Calculated properties

G0W0@ωB97X-D3(BJ)//ωB97X-D3(BJ) run on gaseous OsI3, name: osmium triiodide (remark: not checked against measurements) finished: binding energy of occupied level 13 (counted from the highest, with levels of like energy grouped) = 11.1 eV, binding energy of occupied level 14 (counted from the highest, with levels of like energy grouped) = 11.5 eV, binding energy of occupied level 15 (counted from the highest, with levels of like energy grouped) = 11.8 eV, binding energy of occupied level 16 (counted from the highest, with levels of like energy grouped) = 12.1 eV, binding energy of occupied level 17 (counted from the highest, with levels of like energy grouped) = 12.7 eV, binding energy of occupied level 18 (counted from the highest, with levels of like energy grouped) = 12.7 eV
PBEsol on HSE06 geometries run on β-gallia (C2/m), pair made of the gallium vacancy and hafnium replacing gallium (VGa–HfGa), charge -1, spin 1/2, on the Ga site with 4 O at a mean 1.84 Å and the Ga site with 4 O at a mean 1.84 Å, about Cs symmetry, nucleus: O with 3 Ga at 1.86 to 2.04 Å, 2.73 Å from the atom with the most spin, mean of 2 alike (remark: this charge is never the stable one) finished: isotropic ¹⁷O hyperfine coupling a = -1.04 MHz, axial ¹⁷O hyperfine coupling b (A∥ = a + 2b) = -7.38 MHz, quadrupole coupling eQVzz/h of ¹⁷O = -2.37 MHz, net spin on the atom (in its Voronoi cell) = 0.043 electrons
r²SCAN run on non-crystalline In–Ga–Zn oxide with [In]:[Ga]:[Zn] = 2:1:3, O atom (bonded to 2 Ga and 2 Zn; 3.49 Å from the defect) at interstitial H (charge -1; as a hydroxyl; nearest metals Zn at 2.5 Å, Zn at 2.6 Å, Zn at 2.6 Å, Ga at 2.7 Å and In at 2.7 Å) (remark: not checked against measurements; a learned potential made the glass; it may ionize in a larger cell; metals trap two of the electrons, and in HSE06 such forms are almost never as stable as charge +1; without the cell's charged background, about 0.2 eV higher per unit of positive charge; with the core hole its sign may differ) finished: initial-state O 1s binding-energy shift (relative to its element's mean in the defect-free film) = 0.13 eV, initial-state O 1s binding-energy shift (relative to the same atom without the defect) = 0.09 eV
r2SCAN-D4//ωB97X-D3(BJ) run on the gas-phase dissociative ionization e⁻ + Nb(O)HEt2 → Nb(O)Et2 + H⁺ + 2 e⁻ (remark: not checked against measurements) finished: thermochemical threshold energy at 0 K = 16.57 eV